First-principles data

Within rMS-RPBEl, Sc₅Co₄Ni [P4/mmm] (+0.8% uniaxial strain parallel to [100]) is found to have a computed band gap of 0.00 eV.

Within HISS, Be2CuAlTe4 [I-42m] (remark: without LO-TO splitting) is found to have a highest zone-center phonon frequency of 485 cm-1.

Within PBEsol, Ga₂BN₂P [Imm2] (-1% uniaxial strain parallel to [001]) is found to have a computed smallest direct gap of 1.312 eV.

VAg [P4/nmm] was studied in PET-OMat-S (machine-learned potential), where its volume equals 15.5 Å³/atom.

Within MS2, Y₃GaO [Pm3̄m] is found to have a density of states within about 0.2 eV of the Fermi level of 0.551 states/eV per atom.

Within rVV10, ZrSn₂S₄Se₂ [Cm] (biaxially strained by +1.5% in the (010) plane) is found to have a computed band gap of 0.17 eV.

Within HLE17, digallium trisulfide [C2/m] is found to have a computed smallest direct gap of 1.871 eV. Experimentally, Ga2S3 (Cc) has a band gap of 3.2 eV.

Sn₂Ge₄Si₃C₃ [Cm] was studied in PET-OMat-S (machine-learned potential), where its longitudinal speed of sound in a polycrystal equals 5.456 km/s, its transverse speed of sound in a polycrystal equals 3.079 km/s and its elastic Debye temperature equals 386.4 K.

Within vdW-DF3-opt1, HgMoO4 [C2/c] (+1.2% biaxial strain in the (100) plane) is found to have a computed band gap of 2.10 eV.

Rb₂Sc₂F₄Br₃Cl [I4mm] (biaxially strained by -1.5% in the (001) plane) was studied in PBEsol, where its static dielectric constant equals 7.7.

Within HSE06, Li₂CaThTe₄ [P2/m] is found to have a mean electron effective mass of 0.47 m_e.

Within r2SCAN, Lu₂WMo [P4mm] is found to have a resistivity from phonons at 300 K (in the basal plane) of 20.06 μΩ cm, a resistivity from phonons at 300 K (along c) of 34.53 μΩ cm, an electron-phonon coupling constant λ of 0.409 and an electrons' mean free path at 300 K of 5.862 nm.

c-trizirconium tetranitride [I4̄3d] (biaxially strained by +1% in the (001) plane) was studied in PET-OMat-S (machine-learned potential), where its lowest optical phonon at the zone centre (negative if imaginary) equals 114.6 cm⁻¹.

Within PBEsol, HfTa₂Nb₂ [P1̄] is found to have a volume of 18.3 Å³/atom.

CdZn₃W₄O₁₆ [P2] (biaxially strained by -1% in the (100) plane) was studied in r2SCAN, where its volume equals 11.2 Å³/atom.

CuAgSn8 [C222] was studied in HISS, where its computed band gap equals 0.00 eV.